An interstitial Ag atom in rhombohedral aluminium fluoride was studied in r2SCAN (remark: the guest may have taken a host atom's site), where its QTAIM charge of the Ag atom with the defect in the -1 charge state equals -0.53 e.